Simulation summary

1. Pm-3m HoHg(100) on P21/m V2O5(001): r²SCAN+rVV10 shortest distance across the interface 2.23 Å, interface dipole (ID) -3.76 eV